Y<sub>3</sub>Cu<sub>4</sub>Ge<sub>4</sub> (Immm, orthorhombic) was studied in DFT (r2SCAN), where its Y 4d projected DOS at the Fermi level (states/eV per Y atom) equals 0.71, its Cu 3d projected DOS at the Fermi level (states/eV per Cu atom) equals 0.11, its Ge 4s projected DOS at the Fermi level (states/eV per Ge atom) equals 0.014 and its Ge 4p projected DOS at the Fermi level (states/eV per Ge atom) equals 0.30. ZrPt<sub>9</sub>Ga<sub>2</sub> (P4/mmm, tetragonal) was studied in DFT (r2SCAN), where its main component V<sub>zz</sub> of the EFG tensor at Zr equals 0.11 ×10²¹ V/m², its Zr quadrupolar asymmetry parameter η<sub>Q</sub> equals 0.00, its abs(C<sub>Q</sub>) for Zr equals 0.463 MHz, its highest zero-field quadrupole resonance frequency of the Zr nuclei equals 0.139 MHz, its main component V<sub>zz</sub> of the EFG tensor at Ga equals 0.06 ×10²¹ V/m² and its Ga quadrupolar asymmetry parameter η<sub>Q</sub> equals 0.00. Ba<sub>3</sub>Zn<sub>2</sub>Ga<sub>4</sub> (P-6m2, hexagonal) was studied in DFT (r2SCAN), where its Drude plasma energy ħΩ_p equals 3.39 eV, its rms band velocity at the Fermi level equals 5.43 ×10⁵ m/s, its interconnect figure of merit ρλ equals 26.4 ×10⁻¹⁶ Ω m², its min. plasma freq. equals 0.90 eV, its ω<sub>p</sub>,max equals 4.10 eV and its ρλ along the most favorable axis equals 18.3 ×10⁻¹⁶ Ω m². Within r2SCAN+rVV10, YSnSe (I4/mmm, tetragonal) is found to have a mean Bader atomic volume of yttrium of 15.9 Å^3, a mean Bader atomic volume of tin of 28.7 Å^3 and a mean Bader atomic volume of selenium of 30.6 Å^3. MoPt<sub>2</sub>GeSi<sub>2</sub> (Pmc2<sub>1</sub>, orthorhombic) was studied in DFT (r2SCAN), where its abs(C<sub>Q</sub>) for Ge equals 36.5 MHz and its highest zero-field quadrupole resonance frequency of the Ge nuclei equals 5.95 MHz. Within DFT (r2SCAN), Y<sub>5</sub>GaS<sub>4</sub> (I4/m, tetragonal) is found to have an elastic constant C<sub>16</sub> of 22.8 GPa. RhPtAg (P4/nmm, tetragonal) was studied in DFT (r2SCAN), where its ρλ along the worst axis equals 15.4 ×10⁻¹⁶ Ω m². Na4LaCe3S8 (R-3m) was studied in DFT (r2SCAN), where its conduction-band density-of-states effective mass equals 9.4 m_0, its effective density of states for electrons at T = 300 K equals 7.2e+20 cm⁻³, its gap to the next-higher conduction band in the same spin channel equals 0.01 eV, its E<sub>CBM</sub>(opposite spin) − E<sub>CBM</sub> equals 0.05 eV, its m<sub>dh</sub>* equals 19 m_0 and its effective DOS N<sub>v</sub> (T = 300 K) equals 2.1e+21 cm⁻³. BaAl<sub>2</sub>O<sub>4</sub> (P2<sub>1</sub>2<sub>1</sub>2<sub>1</sub>, orthorhombic) was studied in DFT (r2SCAN), where its nearest-neighbour Al–O distance equals 1.75 Å and its nearest-neighbour Ba–O distance equals 2.74 Å. La<sub>2</sub>HfN<sub>2</sub>Se<sub>2</sub> (I4/mmm, tetragonal) was studied in r2SCAN+SOC, where its magnitude of the valence-band spin splitting equals 0.00 meV, its spin-splitting parameter α of the valence band equals 0.00 eV Å, its spin splitting Δ<sub>CB</sub> equals 0.00 meV and its spin-splitting parameter α of the conduction band equals 0.00 eV Å. C<sub>22</sub>H<sub>14</sub>N<sub>2</sub> (P-1, triclinic) was studied in r2SCAN+rVV10, where its rate of change of the band gap with pressure equals -161 meV/GPa, its calculated band gap volume deformation potential equals 1.48 eV, its calculated derivative of the smallest direct gap with respect to ln V equals 1.42 eV and its inverse volume compressibility equals 9.2 GPa. Within r2SCAN+rVV10, EuCdBi<sub>2</sub> (I4/mmm, tetragonal) is found to have an abs(m<sub>spin</sub>) on Eu (SOC) of 6.87 Bohr magnetons. AgBiS2 (R-3m) was studied in DFT (r2SCAN), where its rate of change of the band gap with pressure equals -14.0 meV/GPa, its calculated band gap volume deformation potential equals 0.94 eV, its calculated derivative of the smallest direct gap with respect to ln V equals 0.47 eV and its inverse volume compressibility equals 66.9 GPa. Within DFT (r2SCAN), CaAg<sub>10</sub>Al<sub>2</sub> (Fmmm, orthorhombic) is found to have a width of the hyperbolic frequency range of 0.00 eV and a mean imaginary part of the interband dielectric function from 800 to 2500 nm of 54. Within DFT (r2SCAN), HoHTe (P-6m2) (remark: 4f levels left out) is found to have an energy above hull (E<sub>hull</sub>) of 0.0 meV/atom, a D<sub>calc</sub> of 8.49 g/cm^3 and an E<sub>form</sub> (SOC) of -1.321 eV atom⁻¹. Within r2SCAN+U, LiCrP<sub>2</sub>O<sub>7</sub> (P2<sub>1</sub>, monoclinic) is found to have a saturation magnetization of 0.28 T. ScFeRh<sub>2</sub>Sb<sub>2</sub> (Pmn2<sub>1</sub>, orthorhombic) was studied in DFT (r2SCAN), where its saturation magnetization equals 0.30 T and its DOS spin polarization at E<sub>F</sub> equals 76 %. Within r2SCAN shifted to the HSE06 gap, BaBiSbO<sub>6</sub> (P-31c, trigonal) is found to have a refractive index perpendicular to the c axis at 589 nm of 1.98 and a real part of the refractive index for E ∥ c at 589 nm of 1.90. Sr2Ir4SnSb3 (P-4m2) was studied in DFT (r2SCAN), where its iridium 5d occupation number per atom equals 8.3, its band center ε_5d − E<sub>F</sub> of occupied Ir states equals -2.84 eV, its tin 5s occupation number per atom equals 1.4, its band center ε_5s − E<sub>F</sub> of occupied Sn states equals -8.00 eV, its tin 5p occupation number per atom equals 2.8 and its band center ε_5p − E<sub>F</sub> of occupied Sn states equals -3.67 eV. CaY2Zn2 (P4/mbm) was studied in DFT (r2SCAN), where its Drude plasma energy ħΩ_p equals 2.38 eV, its rms band velocity at the Fermi level equals 2.61 ×10⁵ m/s, its interconnect figure of merit ρλ equals 25.4 ×10⁻¹⁶ Ω m², its min. plasma freq. equals 1.63 eV, its ω<sub>p</sub>,max equals 3.42 eV and its ρλ along the most favorable axis equals 14.4 ×10⁻¹⁶ Ω m². Within r2SCAN+U, YTiF<sub>6</sub> (Immm, orthorhombic) is found to have a nearest-neighbour Ti–F distance of 1.97 Å and a nearest-neighbour Y–F distance of 2.16 Å. Within DFT (r2SCAN), V<sub>2</sub>Pd<sub>9</sub>Sb (P4/mmm, tetragonal) is found to have a maximum sphere-projected spin moment of 1.86 Bohr magnetons. La2PdPt3Ga2 (P3m1) was studied in DFT (r2SCAN), where its mean Bader charge on lanthanum atoms equals 1.63 e, its mean Bader charge on palladium atoms equals -0.68 e, its mean Bader charge on platinum atoms equals -1.16 e and its mean Bader charge on gallium atoms equals 0.46 e. Pd12Au3Al (P4/mmm) was studied in DFT (r2SCAN), where its nearest-neighbour Pd–Al distance equals 2.69 Å, its first-neighbor distance r(Pd–Pd) equals 2.69 Å and its nearest-neighbour Pd–Au distance equals 2.80 Å.